Simulation summary

LiNi2Be (Fm-3m, cubic), (331) facet, NM calculation; DFT (PBEsol); work function 3.67 eV